a collision-limit estimate on PBE0-D3(BJ) run on the gas-phase reaction Pt(EtCp)2 → Pt(EtCp) + EtCp (remark: not checked against measurements) finished: log10 of an upper bound on the high-pressure rate constant in s⁻¹ (200 °C) = -13.9, log10 of an upper bound on the high-pressure rate constant in s⁻¹ (300 °C) = -7.7, log10 of an upper bound on the high-pressure rate constant in s⁻¹ (400 °C) = -3.3